reduced-density amorphous InGaZnO4 (ρ = 4.75 g cm⁻³), Zn atom (bonded to 4 O at 1.91 to 2.06 Å), quenched sample no. 5, free of defects | HSE06 on r2SCAN geometries (remark: such values missed their lab check; a learned potential made the glass) | zinc-67 quadrupolar coupling C_Q: -19.8 MHz